Calculated properties

## monoclinic MnSn5Se6(001) surface in C2/m, no. 12, top layer half a plane of Sn, then Se, from the bulk band edges
hybrid DFT (HSE06) results
electron affinity: 3.7 eV

## tetragonal LiCuO in I4/mmm, no. 139, Cu self-interstitial
r2SCAN with HSE06 band edges results
transition level above valence band (+1/0): 1.20 eV
transition level below conduction band (+1/0): 1.09 eV
transition level above valence band (0/-1): 1.84 eV
transition level below conduction band (0/-1): 0.46 eV

## diamond cubic Si in Fd-3m, vacancy of Si next to interstitial O
hybrid DFT (HSE06) results
transition level above valence band (+1/0): 0.08 eV
transition level below conduction band (+1/0): 1.06 eV
transition level above valence band (0/-1): 0.87 eV
transition level below conduction band (0/-1): 0.27 eV

## Ca3Au2Bi2 in Cmmm, (111) surface, ending in Au over Ca
r2SCAN+rVV10 results
outer atoms move out from slab middle (Au): -0.24 Å

## cubic Hf4N(110) surface in Pm-3m, no. 221, top layer half a plane of Hf2N, then 2 Hf
DFT (r2SCAN) results
tensile surface stress averaged over directions: 0.6 N/m

## Pt3Ga in I4/mcm, (101) surface, ending in Pt over PtGa
DFT (r2SCAN) results
work function: 5.2 eV

## rhombohedral CdSnF6 in R-3, no. 148, Cd-on-Sn antisite defect
r2SCAN with HSE06 band edges results
remark: further charges may be stable
transition level above valence band (-1/-2): 4.21 eV
transition level below conduction band (-1/-2): 2.04 eV

## orthorhombic SmIrSb(001) surface in Pnma, no. 62, top layer Sm, then IrSb
DFT (r2SCAN) results
surface energy: 1.4 J/m2

## 2H-tin(IV) sulfide in P-3m1, no. 164, interchange of one S atom and one Sn atom, charge: 0
r2SCAN+rVV10 results
energy to exchange two nearby atoms: 4.47 eV

## CaAlO(BO3) in Ccc2, Al on B's site
r2SCAN with HSE06 band edges results
unpaired electrons (charge +1): 1
unpaired electrons (charge 0): 0.00
unpaired electrons (charge -1): 1

## tetragonal zinc orthotitanate, Zn vacancy diffusion, ion charge: 2, path: the easiest
r2SCAN on a learned potential's paths results
migration barrier: 0.18 eV

## LaSbS in P4/nmm, (101) surface, ending in S over Sb
r2SCAN+rVV10 results
outer atoms move out from slab middle (S): -0.24 Å

## HfO2 in Pca21, interstitial Al, in the growth that favours it most
r2SCAN with HSE06 band edges results
remark: further charges may be stable
formation energy with Fermi level at valence band top (charge +3): -8.26 eV
formation energy with Fermi level at valence band top (charge 0): 5.84 eV
formation energy with Fermi level at valence band top (charge -1): 10.78 eV

## monoclinic Ag2HgGeTe2S2 in C2, no. 5, Li substituting for Hg, under the most favorable growth conditions for the defect
r2SCAN+rVV10 with HSE06 band edges results
formation energy with Fermi level in mid gap: 0.50 eV

## LaMnC in P4/nmm
r2SCAN+rVV10 results
magnetic moment: 0.6 μB/atom

## Ta5Te2 in I4/mmm, (001) surface, ending in Te over Ta
r2SCAN+rVV10 results
surface energy: 0.3 J/m2